DFT results

With ωB97M-V//ωB97X-D3(BJ), we obtain for the gas-phase dissociation Fe(CO)3(NH3)⁻ → Fe(CO)2(NH3)⁻ + CO (remark: not checked against measurements; spin-contaminated; a ground state's spin is unsure) a dissociation energy (T = 0 K) of 1.61 eV.